BEEF-vdW run on ordered In0.625Al0.375P0.375As0.625 [Pm], neutral As-on-P antisite defect (next to 3 Al and 1 In), 32-atom cell, from the pure elements (remark: doubtful: it includes the strain energy of another functional's geometry) finished: E_form = 0.2 eV